Computed values

compound	space group	system	theory	remark	calculated energy band gap [eV]	measured
PtCl2Br2	P2/m	-	HSE06+D3(BJ)	doubtful	1.64	-
AgAs2BaZn	I-4m2, no. 119	-	rSCAN	-	0.00	-
AgCuS6Sc2Sn2	Cm, no. 8	uniaxial strain ∥ [100]: +2%, transverse dimensions constant	HSE06 hybrid DFT	-	1.61	-
LaP2Sc	P4/mmm, no. 123	in the LaYP2 lattice	HSE06 hybrid DFT	-	0.00	-
Nb4Ta3Zr	P4/mmm, no. 123	-	HSE06 hybrid DFT	-	0.00	-
Ti2FeIr2PdAl2	P-4m2	-2% biaxial strain in the (001) plane	HSE12s	-	0.00	-
ordered Mg0.75Cd0.25O	P3m1, no. 156	-	vdW-DF3-opt1	-	1.22	-
Ni2RhSc	P4/mmm, no. 123	-	HSE06 hybrid DFT	doubtful: it relaxed to a cell whose proportions differ from the given one's by over 8%	0.00	-
tetragonal molybdenum digermanide	-	+4.5% shear deformation between [001] and [100]	r2SCAN meta-GGA	-	0.00	unstrained MoGe2 (phase not stated): band gap 0 eV (metallic, no gap)
Al2As2Sr	P63/mmc, no. 194	-	r²SCAN0	-	1.48	-
HfP2Rh2Zr	R3m, no. 160	-	GW (G0W0 from r²SCAN)	-	1.66	-
Al2As3Bi3In4	P3m1, no. 156	in the In4Al2As3Sb3 lattice	rSCAN	-	0.00	-
AgInSe4Zn2	I-42m, no. 121	in the AgZn2InS4 lattice	HSE06 hybrid DFT	-	1.89	-
HfZr2S2Se4	P3m1	at 3 GPa	HISS	-	1.11	-
Hg3SSeTe	Cc, no. 9	-	r²SCAN+D3(BJ)-ATM	-	0.00	-
Cd2Se3TeZn2	Pm, no. 6	-	B1WC	-	1.62	-